Computed values

r2SCAN predicts that Ge dangling bond with three Ge back-bonds in the presence of added OH, near the GeO2/Ge(001) interface (in the germanium, 1.4 Å away from interface 2) (remark: one site in one model; the site was built around H, so may be tight; a lower structure may be missing; the passivant also bonds to other atoms; its depth differs with its charge; not checked against measurements) has a passivation ΔE referenced to molecular O2 and H2, midgap Fermi level of Ge, negative if exothermic of -2.69 eV and a passivation energy with H2O, releasing 1/2 H2 (negative if exothermic, Fermi level at Ge midgap) of -0.21 eV.
r2SCAN gives an OH-treated Si dangling bond (N3 back-bonded) near the Si3N4/Al0.25Ga0.75N interface on the polar faces (a-Si3N4/Al0.25Ga0.75N(000-1) N-face, interface 2, 1.0 Å into the a-Si3N4) (remark: one site in one model; the site was built around H, so may be tight; a lower structure may be missing; not checked against measurements) a ΔE of passivation with O2 and H2 molecular references at E_F = E_midgap(Al0.25Ga0.75N), negative = exothermic of -4.11 eV and a passivation energy using H2O, liberating 1/2 H2, negative when exothermic, with E_F at gap centre of Al0.25Ga0.75N of -1.62 eV.